Calculated properties

Compound	System	Theory	Result
the reactant complex of the gas-phase protolysis TiI4 + CH3OH → Ti(CH3O)I3 + HI	singlet	ωB97X-D3(BJ)	r_H–I (bond formed during the reaction) 2.70 Å; Mayer bond order of the H–I bond formed in the reaction 0.04
transition state for the gas-phase silylation reaction MoI4 + SiH4 → Mo(SiH3)I3 + HI	triplet path	ωB97X-D3(BJ)	r_H–I (forming bond) 1.65 Å; MBO of the forming H–I bond 0.78
transition state for the gas-phase protolysis reaction TiI4 + CH3OH → Ti(CH3O)I3 + HI	singlet path	ωB97X-D3(BJ)	r_H–I (forming bond) 1.77 Å; MBO of the forming H–I bond 0.68
TiI4···HN(CH3)2 reactant complex on the gas-phase protonolysis pathway to Ti(N(CH3)2)I3 + HI	singlet	ωB97X-D3(BJ)	r_H–I (bond formed during the reaction) 3.10 Å; Mayer bond order of the H–I bond formed in the reaction 0.00